SCAN run on Al3As2Sb (space group P3m1), keeping the Ga3As2Sb lattice finished: calculated direct band gap = 1.159 eV